First-principles data

amorphous Co47B27Fe13Hf13 alloy by DFT-r2SCAN (remark: a learned potential made the glass; this method failed its lab check) => vibrational thermal conductivity at 300 K 0.61 W/(m K)
amorphous Fe68Co19B13 by DFT-r2SCAN (remark: a learned potential made the glass; some cells are partly ordered; this method failed its lab check) => vibrational thermal conductivity at 300 K 0.94 W/(m K)
amorphous Co77Ta14P9 by DFT-r2SCAN (remark: a learned potential made the glass; some cells are partly ordered; this method failed its lab check) => vibrational thermal conductivity at 300 K 0.70 W/(m K)
amorphous Co74B14Si7Ti5 alloy by DFT-r2SCAN (remark: a learned potential made the glass; this method failed its lab check) => vibrational thermal conductivity at 300 K 0.89 W/(m K)
amorphous Fe45B29W14Mn12 alloy by DFT-r2SCAN (remark: a learned potential made the glass; this method failed its lab check) => vibrational thermal conductivity at 300 K 0.65 W/(m K)
amorphous Co89P6B5 alloy by DFT-r2SCAN (remark: a learned potential made the glass; some cells are partly ordered; this method failed its lab check) => vibrational thermal conductivity at 300 K 1 W/(m K)
amorphous Co91Ta5Zr4 alloy by DFT-r2SCAN (remark: a learned potential made the glass; some cells are partly ordered; this method failed its lab check) => vibrational thermal conductivity at 300 K 0.91 W/(m K)
amorphous Co65Nb20Hf10Si5 alloy by DFT-r2SCAN (remark: a learned potential made the glass; this method failed its lab check) => vibrational thermal conductivity at 300 K 0.66 W/(m K)
amorphous Co58P25B12Fe5 alloy by DFT-r2SCAN (remark: a learned potential made the glass; this method failed its lab check) => vibrational thermal conductivity at 300 K 0.80 W/(m K)
amorphous Fe70B24W6 alloy by DFT-r2SCAN (remark: a learned potential made the glass; this method failed its lab check) => vibrational thermal conductivity at 300 K 0.83 W/(m K)
amorphous Fe60Co20B14Zr6 alloy by DFT-r2SCAN (remark: a learned potential made the glass; this method failed its lab check) => vibrational thermal conductivity at 300 K 0.86 W/(m K)
amorphous Fe57Co21Ta12Mo10 by DFT-r2SCAN (remark: a learned potential made the glass; this method failed its lab check) => vibrational thermal conductivity at 300 K 0.69 W/(m K)